Computed values

monoclinic RbO2(010) in No. 15, 9.0 Å thick layer; LDA; density of states within about 0.2 eV of the Fermi level: 1.667 states/eV per atom